sodium calcium pyrophosphate (Na₂CaP₂O₇) (space group P-1, #2), neutral missing Na atom (6-fold site), pure-element reservoirs, 48-atom supercell by DFT-PBEsol -> defect formation energy 4.93 eV